DFT results

Q: What does r²SCAN give for C interstitial at the (101) twin boundary in MnP-type NiSi (most stable interstitial site that displaces no host atom, one solute atom per 1.01 nm²) (remark: not checked against measurements)?
A: The energy of the segregated solute minus that of the solute at an interstitial site in bulk NiSi is -1.35 eV.